We ran DFT (PBEsol) on the neutral point defect Nb_Ta in HfTaNb (P3m1) (27-atom cell) and found that its near-Fermi-level density of states (DOS, window half-width ≈ 0.4 eV) is 1.291 states/eV per atom.
We ran r2SCAN meta-GGA on the neutral point defect Va_Ni (next to 3 Ir and 9 Ni) in IrNi5 (P-62m) (36-atom cell) and found that its near-Fermi-level density of states (DOS, window half-width ≈ 0.4 eV) is 1.141 states/eV per atom, its spin polarization near the Fermi level is -68.54 %, its total spin magnetic moment of the cell is 28.64 Bohr magnetons and its max. atomic spin moment ms is 0.961 Bohr magnetons.
We ran DFT (PBEsol) on As substituting for Ge in Sc2V2GeSi (P4mm) (1 in 4) and found that its near-Fermi-level density of states (DOS, window half-width ≈ 0.4 eV) is 0.832 states/eV per atom, its spin polarization near the Fermi level is -0.63 %, its total spin magnetic moment of the cell is 2.112 Bohr magnetons and its max. atomic spin moment ms is 0.121 Bohr magnetons.
When ScZrS (P4/nmm) is calculated with mBEEF, the near-Fermi-level density of states (DOS, window half-width ≈ 0.4 eV) is 0.762 states/eV per atom.
We ran DFT (PBEsol) on a neutral W-on-Ti antisite in TiWAlC (P-6m2) (32-atom cell) and found that its near-Fermi-level density of states (DOS, window half-width ≈ 0.4 eV) is 0.451 states/eV per atom.
When CaPt3Al2 (P6/mmm) is calculated with OFR2, the near-Fermi-level density of states (DOS, window half-width ≈ 0.4 eV) is 0.302 states/eV per atom.
We ran r2SCAN meta-GGA on PtTaNbTe6 (Cm) and found that its near-Fermi-level density of states (DOS, window half-width ≈ 0.4 eV) is 0.268 states/eV per atom.
When the neutral point defect Co_Fe (site 4 of 5) in Fe5Co3Pt8 (Pm) (32-atom cell) is calculated with DFT (PBEsol), the near-Fermi-level density of states (DOS, window half-width ≈ 0.4 eV) is 0.919 states/eV per atom, the spin polarization near the Fermi level is -46.57 %, the total spin magnetic moment of the cell is 45.26 Bohr magnetons and the max. atomic spin moment ms is 3.035 Bohr magnetons.
When NiCo3Ru (Cmcm) is calculated with DFT (PBEsol), the near-Fermi-level density of states (DOS, window half-width ≈ 0.4 eV) is 1.391 states/eV per atom, the spin polarization near the Fermi level is -27.08 %, the max. atomic spin moment ms is 1.488 Bohr magnetons and the enthalpy of mixing ΔH_mix from the I4/mmm end members NiRu4 and NiCo4 is 58.01 meV per atom.
We ran MS0 on a neutral Zr vacancy (14-fold site) in Zr3IrN (Cmcm) (30-atom cell) and found that its near-Fermi-level density of states (DOS, window half-width ≈ 0.4 eV) is 0.650 states/eV per atom.
When the point defect Ta_Nb in Nb2IrRh (P4/mmm) (1 in 16) is calculated with HSE06 hybrid DFT, the near-Fermi-level density of states (DOS, window half-width ≈ 0.4 eV) is 0.641 states/eV per atom.
When the neutral point defect Va_Cu (next to 3 Al and 9 Cu) in NiCu2Al (Cm) (36-atom cell) is calculated with BEEF-vdW, the near-Fermi-level density of states (DOS, window half-width ≈ 0.4 eV) is 0.516 states/eV per atom.
When Mn substituting for Fe in Fe3Ga (Pm-3n) (1 in 24) is calculated with r²SCAN+rVV10, the near-Fermi-level density of states (DOS, window half-width ≈ 0.4 eV) is 0.601 states/eV per atom, the spin polarization near the Fermi level is -34.23 %, the total spin magnetic moment of the cell is 61.01 Bohr magnetons and the max. atomic spin moment ms is 3.171 Bohr magnetons.
When TiWAl6 (C2/m) is calculated with SCAN, the near-Fermi-level density of states (DOS, window half-width ≈ 0.4 eV) is 0.265 states/eV per atom.
We ran r²SCAN+SOC on the point defect Bi_Si in La4SiAs2Se (P2/m) (1 in 4) (remark: doubtful: the average over energy may be far from the value at the Fermi level itself, and can even change the other way) and found that its near-Fermi-level density of states (DOS, window half-width ≈ 0.4 eV) is 0.215 states/eV per atom.
We ran r2SCAN meta-GGA on Sc8AsP3Se4 (R-3m) and found that its near-Fermi-level density of states (DOS, window half-width ≈ 0.4 eV) is 0.391 states/eV per atom and its enthalpy of mixing ΔH_mix from the R-3m end members Sc2AsSe and Sc2PSe is 1.600 meV per atom.